Simulation summary

When Ag16Cd7Ge8IrTe8Se24 in P1 is calculated with r²SCAN+rVV10, the volume is 26.8 Å³/atom.
When YFe4Ge2 in Pnnm is calculated with DFT (r2SCAN), the volume is 15.1 Å³/atom.